Calculated properties

## ScIr2In (P4/mmm), silver incorporated on the iridium sublattice (Ag_Ir), site fraction 1/16
r²SCAN+SOC results
density of electronic states g(E) within roughly 0.4 eV on either side of the Fermi level: 0.281 states/eV per atom